DFT results

r2SCAN run on Ti2CuSi4 (Cmcm) finished: minimum over directions of the r2SCAN phonon-limited resistivity ρ at 300 K = 21.59 μΩ·cm
r2SCAN run on Cu3Mg2SbO6 (#167) finished: clamped-ion permittivity ε_∞ computed with the r2SCAN functional = 4.87
r2SCAN run on Ti4NbIn3 (#123) finished: RMS Fermi velocity v_F,rms = 2.60 10⁵ m/s, ω_p,a = 1.88 eV, plasma frequency along the b axis = 1.88 eV, plasma frequency ω_p along c = 2.20 eV
r2SCAN run on CuSiAsS(01-15) (#160) (remark: may be polar) finished: surface formation energy = 0.8 J/m^2
r2SCAN run on La3Si (Pnma) (remark: the magnetic order is undecided) finished: total magnetic moment per atom = 0.2 μ_B/atom
r²SCAN+U run on TlBa2FeO5 (Cmc21) finished: atomic volume = 16 Å³ per atom
HSE06, with r²SCAN's spin-orbit correction run on BaGe4O9 (#150), wavelength: 193, thickness: 2000, diameter: 50, bias: 3, gap: HSE06, bands: semilocal, electron mobility: 66 (remark: with an input set by hand) finished: calculated band gap energy E_g of the photodiode material = 5.22 eV
the bands' velocities (r²SCAN, with PBEsol's spin-orbit correction) run on Sc3Zr2Sb3 (#193) finished: ħω_p (r2SCAN, incl. any SOC correction) = 2.98 eV
HSE06 run on rosiaite-type CaSb2O6, temperature: 300 finished: HSE06 lattice thermal conductivity κ_lat in the c direction at 300 K from the phonon Boltzmann equation = 5.73 W/m-K
r²SCAN, from the Fermi surface run on Mg2Ni2Ge (#15) finished: mean free-carrier plasma frequency ω_pl = 4.20 eV
r²SCAN+rVV10 run on Hg4BeSe5(100) (#82) finished: valence band maximum below the vacuum level = 5.5 eV
r2SCAN run on URuSi (#62) finished: mass density = 11.83 g/cm3, signed distance to the hull of all other phases (positive above) = 28 meV atom⁻¹, D(E_F) = 0.39 per eV per atom